First-principles data

With r2SCAN meta-GGA, we obtain for B19 ZrPd a Pd NQCC (absolute value) of 48.1 MHz and a highest NQR transition frequency for Pd of 13.4 MHz. Calculations on monoclinic Ba2Pt6ZnGe (C2/m, #12) with r2SCAN meta-GGA yield a Ba-site Vzz of 2.90 ×10²¹ V/m², a Ba-site field-gradient asymmetry parameter of 0.96, a Ba NQCC (absolute value) of 16.6 MHz, a highest NQR transition frequency for Ba of 9.47 MHz, a Zn-site Vzz of -10.2 ×10²¹ V/m² and a Zn-site field-gradient asymmetry parameter of 0.27. With r2SCAN+U+rVV10, we obtain for Hg3CrSe2F6 (P-3m1) a Js of 0.11 T. With r2SCAN+rVV10, we obtain for triclinic C24H30Co2N4O16 (P-1, #2) an energy above the hull (EAH) of 143 meV atom⁻¹, a crystal binding energy relative to isolated atoms of 4.89 eV per atom and a crystallographic density Dx of 1.83 g/cm^3.